First-principles data

crystal  space group  case  method  remark  result
arsenic(III) telluride (As2Te3)  #167  -  r2SCAN  -  density of states within about 0.2 eV of the Fermi level 0.102 states/eV per atom
Ni5TlP  #123  -  LDA (VWN)  -  density of states within about 0.2 eV of the Fermi level 0.261 states/eV per atom
Sc2CoGa  P4/mmm  -  LDA  -  density of states within about 0.2 eV of the Fermi level 0.661 states/eV per atom; mean Fermi velocity 3.739 10⁵ m/s; shear modulus (Hill average) 43.86 GPa; Young's modulus (Hill average) 116.5 GPa; elastic constant C11 157.8 GPa; elastic constant C12 100.3 GPa
TiPd3  #59  +3% biaxial strain in the (001) plane  PBEsol  doubtful: the average over energy may be far from the value at the Fermi level itself, and can even change the other way  density of states within about 0.2 eV of the Fermi level 0.521 states/eV per atom